zinc monoxide, P at the O position, most favourable atomic arrangement for each defect charge by r2SCAN (remark: not checked against measurements) => lowest principal value of the elastic dipole (positive if it expands the crystal) (charge -1, Fermi level at the valence band top) 11.5 eV, middle principal value of the elastic dipole (positive if it expands the crystal) (charge -1, Fermi level at the valence band top) 11.5 eV, highest principal value of the elastic dipole (positive if it expands the crystal) (charge -1, Fermi level at the valence band top) 12.3 eV
cubic boron nitride, H interstitial, most favourable atomic arrangement for each defect charge by HSE06 (remark: not checked against measurements) => lowest principal value of the elastic dipole (positive if it expands the crystal) (charge -1, Fermi level at the valence band top) 10.4 eV, middle principal value of the elastic dipole (positive if it expands the crystal) (charge -1, Fermi level at the valence band top) 10.4 eV, highest principal value of the elastic dipole (positive if it expands the crystal) (charge -1, Fermi level at the valence band top) 13.7 eV
germanium, substitutional Y atom, most favourable atomic arrangement for each defect charge by DD-r2SCAN => lowest principal value of the elastic dipole (positive if it expands the crystal) (charge +1, Fermi level at the valence band top) -6.2 eV, middle principal value of the elastic dipole (positive if it expands the crystal) (charge +1, Fermi level at the valence band top) 13.3 eV, highest principal value of the elastic dipole (positive if it expands the crystal) (charge +1, Fermi level at the valence band top) 13.3 eV
beta-Si3N4 (P63/m), interstitial Ag, in the lowest form on its migration path by r2SCAN (remark: the supercell may bias an open shell's anisotropy; not checked against measurements) => lowest principal value of the elastic dipole (positive if it expands the crystal) (charge 0) 4.0 eV, middle principal value of the elastic dipole (positive if it expands the crystal) (charge 0) 9.9 eV, highest principal value of the elastic dipole (positive if it expands the crystal) (charge 0) 9.9 eV
CuAu-type GaInAs₂, O interstitial, ordered phase of the alloy, lowest-energy point on the hopping path by PBEsol (remark: a rival form or path lies close; not checked against measurements) => lowest principal value of the elastic dipole (positive if it expands the crystal) (charge 0) 2.3 eV, middle principal value of the elastic dipole (positive if it expands the crystal) (charge 0) 2.4 eV, highest principal value of the elastic dipole (positive if it expands the crystal) (charge 0) 10.4 eV
α-Al2O3 (R-3c), interstitial Mo, in its lowest form at each charge by DD-r2SCAN (remark: the supercell may bias an open shell's anisotropy; not checked against measurements) => lowest principal value of the elastic dipole (positive if it expands the crystal) (charge +2, Fermi level at the valence band top) 24.9 eV, middle principal value of the elastic dipole (positive if it expands the crystal) (charge +2, Fermi level at the valence band top) 24.9 eV, highest principal value of the elastic dipole (positive if it expands the crystal) (charge +2, Fermi level at the valence band top) 46.8 eV
aluminium nitride, H interstitial, most favourable atomic arrangement for each defect charge by r2SCAN (remark: not checked against measurements) => lowest principal value of the elastic dipole (positive if it expands the crystal) (charge -1, Fermi level at the valence band top) 2.5 eV, middle principal value of the elastic dipole (positive if it expands the crystal) (charge -1, Fermi level at the valence band top) 6.7 eV, highest principal value of the elastic dipole (positive if it expands the crystal) (charge -1, Fermi level at the valence band top) 6.7 eV
cubic yttrium sesquioxide, Hf at the Y position, most favourable atomic arrangement for each defect charge by HSE06 (remark: not checked against measurements) => lowest principal value of the elastic dipole (positive if it expands the crystal) (charge -1, Fermi level at the valence band top) -4.4 eV, middle principal value of the elastic dipole (positive if it expands the crystal) (charge -1, Fermi level at the valence band top) 0.6 eV, highest principal value of the elastic dipole (positive if it expands the crystal) (charge -1, Fermi level at the valence band top) 3.0 eV
C54 titanium disilicide (Fddd), Nb at the Ti position by RPBE (remark: not checked against measurements) => lowest principal value of the elastic dipole (positive if it expands the crystal) 1.0 eV, middle principal value of the elastic dipole (positive if it expands the crystal) 1.0 eV, highest principal value of the elastic dipole (positive if it expands the crystal) 1.6 eV
β-gallium sesquioxide, complex of N at the O position and a Li interstitial, most favourable atomic arrangement for each defect charge by HSE06 (remark: not checked against measurements) => lowest principal value of the elastic dipole (positive if it expands the crystal) (charge 0) 3.7 eV, middle principal value of the elastic dipole (positive if it expands the crystal) (charge 0) 7.7 eV, highest principal value of the elastic dipole (positive if it expands the crystal) (charge 0) 15.5 eV
diamond (carbon), substitutional Sb atom, most favourable atomic arrangement for each defect charge by r2SCAN => lowest principal value of the elastic dipole (positive if it expands the crystal) (charge 0) 39.2 eV, middle principal value of the elastic dipole (positive if it expands the crystal) (charge 0) 56.6 eV, highest principal value of the elastic dipole (positive if it expands the crystal) (charge 0) 56.6 eV
o-hafnium(IV) oxide (Pca2₁), C at the O position, most favourable atomic arrangement for each defect charge by HSE06 (remark: not checked against measurements) => lowest principal value of the elastic dipole (positive if it expands the crystal) (charge -2, Fermi level at the valence band top) 5.4 eV, middle principal value of the elastic dipole (positive if it expands the crystal) (charge -2, Fermi level at the valence band top) 14.4 eV, highest principal value of the elastic dipole (positive if it expands the crystal) (charge -2, Fermi level at the valence band top) 15.4 eV
hafnium zirconate (Pc), complex of C at the O position and F at the O position, ordered phase of the alloy, minimum-energy defect configuration at each q by r2SCAN (remark: the supercell may bias an open shell's anisotropy; not checked against measurements) => lowest principal value of the elastic dipole (positive if it expands the crystal) (charge -2, Fermi level at the valence band top) 4.8 eV, middle principal value of the elastic dipole (positive if it expands the crystal) (charge -2, Fermi level at the valence band top) 15.8 eV, highest principal value of the elastic dipole (positive if it expands the crystal) (charge -2, Fermi level at the valence band top) 20.6 eV
rutile tin(IV) oxide, Cu at the Sn position, most favourable atomic arrangement for each defect charge by r2SCAN (remark: the spin is unsure; the supercell may bias an open shell's anisotropy; not checked against measurements) => lowest principal value of the elastic dipole (positive if it expands the crystal) (charge 0) -8.1 eV, middle principal value of the elastic dipole (positive if it expands the crystal) (charge 0) -5.6 eV, highest principal value of the elastic dipole (positive if it expands the crystal) (charge 0) -5.0 eV
hexagonal lanthanum sesquioxide, H interstitial, ground-state configuration along the migration path by HSE06 (remark: not checked against measurements) => lowest principal value of the elastic dipole (positive if it expands the crystal) (charge -1, Fermi level at the valence band top) 0.9 eV, middle principal value of the elastic dipole (positive if it expands the crystal) (charge -1, Fermi level at the valence band top) 5.1 eV, highest principal value of the elastic dipole (positive if it expands the crystal) (charge -1, Fermi level at the valence band top) 5.1 eV
4H-SiC (P63mc), interstitial Be, in the lowest form on its migration path by r2SCAN (remark: not checked against measurements) => lowest principal value of the elastic dipole (positive if it expands the crystal) (charge +2, Fermi level at the valence band top) -1.5 eV, middle principal value of the elastic dipole (positive if it expands the crystal) (charge +2, Fermi level at the valence band top) 7.6 eV, highest principal value of the elastic dipole (positive if it expands the crystal) (charge +2, Fermi level at the valence band top) 7.6 eV
wurtzite GaN (P63mc), B on Ga's site next to a vacancy of N, in its lowest form at each charge by HSE06 (remark: not checked against measurements) => lowest principal value of the elastic dipole (positive if it expands the crystal) (charge +1, Fermi level at the valence band top) -20.4 eV, middle principal value of the elastic dipole (positive if it expands the crystal) (charge +1, Fermi level at the valence band top) -20.4 eV, highest principal value of the elastic dipole (positive if it expands the crystal) (charge +1, Fermi level at the valence band top) -3.0 eV
elemental silicon, Zr interstitial, most favourable atomic arrangement for each defect charge by r2SCAN (remark: the spin is unsure) => lowest principal value of the elastic dipole (positive if it expands the crystal) (charge +2, Fermi level at the valence band top) 10.5 eV, middle principal value of the elastic dipole (positive if it expands the crystal) (charge +2, Fermi level at the valence band top) 10.5 eV, highest principal value of the elastic dipole (positive if it expands the crystal) (charge +2, Fermi level at the valence band top) 12.0 eV
monoclinic ZrO2 (P21/c), interstitial Na, in the lowest form on its migration path by PBEsol (remark: a rival form or path lies close; not checked against measurements) => lowest principal value of the elastic dipole (positive if it expands the crystal) (charge +1, Fermi level at the valence band top) 2.1 eV, middle principal value of the elastic dipole (positive if it expands the crystal) (charge +1, Fermi level at the valence band top) 10.3 eV, highest principal value of the elastic dipole (positive if it expands the crystal) (charge +1, Fermi level at the valence band top) 12.9 eV
Si2N2O (Cmc21), O on N's site next to a vacancy of Si, in its lowest form at each charge by r2SCAN (remark: not checked against measurements) => lowest principal value of the elastic dipole (positive if it expands the crystal) (charge -1, Fermi level at the valence band top) -27.6 eV, middle principal value of the elastic dipole (positive if it expands the crystal) (charge -1, Fermi level at the valence band top) 1.8 eV, highest principal value of the elastic dipole (positive if it expands the crystal) (charge -1, Fermi level at the valence band top) 4.3 eV
hcp Ru (P63/mmc), P on Ru's site by PBEsol (remark: this method missed its lab check) => lowest principal value of the elastic dipole (positive if it expands the crystal) -3.2 eV, middle principal value of the elastic dipole (positive if it expands the crystal) -3.2 eV, highest principal value of the elastic dipole (positive if it expands the crystal) -2.9 eV
α-quartz SiO2 (P3221), C on O's site next to interstitial H, in its lowest form at each charge by HSE06 (remark: not checked against measurements) => lowest principal value of the elastic dipole (positive if it expands the crystal) (charge +1, Fermi level at the valence band top) -1.2 eV, middle principal value of the elastic dipole (positive if it expands the crystal) (charge +1, Fermi level at the valence band top) 0.6 eV, highest principal value of the elastic dipole (positive if it expands the crystal) (charge +1, Fermi level at the valence band top) 3.3 eV
platinum, complex of a substitutional Mg atom and a Pt vacancy, ground-state configuration along the migration path by RPBE (remark: a rival form or path lies close; the same calculation in PBEsol missed its lab check) => lowest principal value of the elastic dipole (positive if it expands the crystal) -10.5 eV, middle principal value of the elastic dipole (positive if it expands the crystal) -10.2 eV, highest principal value of the elastic dipole (positive if it expands the crystal) -10.2 eV
wurtzite BeO (P63mc), vacancy of O next to a vacancy of O, in its lowest form at each charge by r2SCAN (remark: not checked against measurements) => lowest principal value of the elastic dipole (positive if it expands the crystal) (charge 0) -5.6 eV, middle principal value of the elastic dipole (positive if it expands the crystal) (charge 0) -4.8 eV, highest principal value of the elastic dipole (positive if it expands the crystal) (charge 0) -4.8 eV
tetragonal moly disilicide, Zn at the Mo position by RPBE (remark: not checked against measurements) => lowest principal value of the elastic dipole (positive if it expands the crystal) 0.3 eV, middle principal value of the elastic dipole (positive if it expands the crystal) 7.1 eV, highest principal value of the elastic dipole (positive if it expands the crystal) 7.1 eV
alpha-quartz GeO2 (P3121), Y on Ge's site, in its lowest form at each charge by r2SCAN (remark: not checked against measurements) => lowest principal value of the elastic dipole (positive if it expands the crystal) (charge -1, Fermi level at the valence band top) 2.1 eV, middle principal value of the elastic dipole (positive if it expands the crystal) (charge -1, Fermi level at the valence band top) 4.7 eV, highest principal value of the elastic dipole (positive if it expands the crystal) (charge -1, Fermi level at the valence band top) 8.6 eV
cadmium(II) telluride, H interstitial, most favourable atomic arrangement for each defect charge by r2SCAN (remark: not checked against measurements) => lowest principal value of the elastic dipole (positive if it expands the crystal) (charge +1, Fermi level at the valence band top) 5.1 eV, middle principal value of the elastic dipole (positive if it expands the crystal) (charge +1, Fermi level at the valence band top) 5.1 eV, highest principal value of the elastic dipole (positive if it expands the crystal) (charge +1, Fermi level at the valence band top) 6.0 eV
HfSiO4 (I41/amd), P on Si's site next to a vacancy of O, in its lowest form at each charge by DD-r2SCAN (remark: not checked against measurements) => lowest principal value of the elastic dipole (positive if it expands the crystal) (charge -3, Fermi level at the valence band top) -0.2 eV, middle principal value of the elastic dipole (positive if it expands the crystal) (charge -3, Fermi level at the valence band top) 15.2 eV, highest principal value of the elastic dipole (positive if it expands the crystal) (charge -3, Fermi level at the valence band top) 25.3 eV
B31 nickel monosilicide, B at the Si position by r2SCAN (remark: not checked against measurements) => lowest principal value of the elastic dipole (positive if it expands the crystal) -10.3 eV, middle principal value of the elastic dipole (positive if it expands the crystal) -8.4 eV, highest principal value of the elastic dipole (positive if it expands the crystal) -4.8 eV
zinc-blende ZnS (F-43m), interstitial H, in its lowest form at each charge by r2SCAN (remark: not checked against measurements) => lowest principal value of the elastic dipole (positive if it expands the crystal) (charge +1, Fermi level at the valence band top) 5.9 eV, middle principal value of the elastic dipole (positive if it expands the crystal) (charge +1, Fermi level at the valence band top) 5.9 eV, highest principal value of the elastic dipole (positive if it expands the crystal) (charge +1, Fermi level at the valence band top) 8.6 eV
gallium monoarsenide, complex of B at the Ga position and O at the As position, most favourable atomic arrangement for each defect charge by r2SCAN => lowest principal value of the elastic dipole (positive if it expands the crystal) (charge -1, Fermi level at the valence band top) -22.5 eV, middle principal value of the elastic dipole (positive if it expands the crystal) (charge -1, Fermi level at the valence band top) -11.2 eV, highest principal value of the elastic dipole (positive if it expands the crystal) (charge -1, Fermi level at the valence band top) -1.7 eV
ZrSiO4 (I41/amd), interstitial As, in the lowest form on its migration path by r2SCAN (remark: a rival form or path lies close; not checked against measurements) => lowest principal value of the elastic dipole (positive if it expands the crystal) (charge -1, Fermi level at the valence band top) 17.7 eV, middle principal value of the elastic dipole (positive if it expands the crystal) (charge -1, Fermi level at the valence band top) 21.4 eV, highest principal value of the elastic dipole (positive if it expands the crystal) (charge -1, Fermi level at the valence band top) 26.6 eV